Calculated properties

With r²SCAN+SOC, we obtain for Mo substituting for Ta (site 3 of 4) in TaW in P-1 (1 in 16) a near-Fermi-level density of states (DOS, window half-width ≈ 0.4 eV) of 0.654 states/eV per atom.
With DFT-r2SCAN, we obtain for a (10-10) slab of hexagonal yttrium palladium antimonide (Y2Pd6Sb3) in P-62m (6.6-Å-thick slab) a γ_surf of 1.1 J m⁻².
Calculations on an antimony atom occupying a tellurium lattice site (Sb_Te) (site 1 of 3) in triclinic Hg6SSe2Te3 in P1 (site fraction 1/9) with DFT-r2SCAN yield a ΔE_sub of 1.0 eV.
Calculations on neutral antisite aluminum on the arsenic sublattice (Al_As) (site 2 of 4) in orthorhombic ordered Ga0.4Al0.6P0.2As0.8 in Imm2 (30-atom supercell) with DD-r²SCANH (remark: doubtful: the moment doesn't fit the electron count, so bands are partly filled on this k-mesh) yield a calculated largest energy gap near the Fermi level of 0.382 eV, a calculated energy separation between the highest filled and lowest empty states of 0.000 eV, a M_tot per cell of 1.75 μ_B and a maximum local spin moment of 0.258 μ_B.
Calculations on a (010) slab of monoclinic barium copper bismuth sulfide (Ba2Cu2BiS5) in C2/m (4.0-Å-thick slab) with r²SCAN+D3(BJ)-ATM yield a calculated bandgap energy of 0.0 eV.
With PBEsol+SOC, we obtain for orthorhombic intermetallic TaRh (100) in Pmma (6.8-Å-thick slab) a γ_surf of 2.6 J m⁻².
Calculations on hexagonal Ti4GaC2Se in P-6m2 with PET-MAD-S 1.6 (machine-learned potential) yield an incompressibility of 140 GPa.
With OFR2, we obtain for Ag substituting for Au in MgYAuCu in F-43m (1 in 8) a near-Fermi-level density of states (DOS, window half-width ≈ 0.4 eV) of 0.604 states/eV per atom.